Task: estimate the GGA-PBEsol result for a Sr$_2$CuCrO$_3$S(100) slab (space group P4/nmm) (film thickness 7.7 Å).
Answer: electron affinity 2.5 eV

Task: estimate the DFT-LDA result for a neutral O interstitial in Ti4Co7Ge6 (space group Im-3m) (34-atom cell, from the pure elements) (remark: doubtful: it includes the strain energy of another functional's geometry).
Answer: energy of formation -1.6 eV

Task: estimate the SevenNet-0 (machine-learned potential) result for a neutral tin vacancy defect (Vac$_{\mathrm{Sn}}$) in ZrSnTe$_4$ (space group Imma) (pure-element reservoirs, 24-atom supercell).
Answer: energy of formation 0.9 eV

Task: estimate the r²SCAN result for a CdSn$_4$Te$_5$(100) slab (space group I4/m) (film thickness 19.7 Å).
Answer: work function φ 4.3 eV

Q: What does GGA-PBEsol give for a selenium-for-tellurium substitution (Se$_{\mathrm{Te}}$) (next to 2 Bi, 3 In and 1 Sb) in In$_2$BiSbTe$_4$ (space group P2/m) (1 in every 16 substituted) (remark: doubtful)?
A: The substitution energy E$_{sub}$ is -0.2 eV.

In experiments on BaIrO3 (9R, C2/m), the optical gap is 0.15 eV (single crystal, approximate, gap opening below the 180 K magnetic transition).
Q: What does DFT-LDA give for BaIrO$_3$ (space group P6$_3$mc)?
A: The calculated bandgap energy is 0.0 eV.

Experimentally, Sb2Se3 (Pnma) has an electron affinity of 4.15 eV.
Task: estimate the HSE result for the (010) surface of Sb2Se3 (space group P21/m) (6.0 Å film).
Answer: electron affinity 4.6 eV

Task: estimate the PET-OMAD-S (machine-learned potential) result for a barium-for-calcium substitution (Ba$_{\mathrm{Ca}}$) in CaLaPd$_5$P$_2$ (space group P4/mmm) (1 in every 4 substituted).
Answer: substitution energy E$_{sub}$ 1.3 eV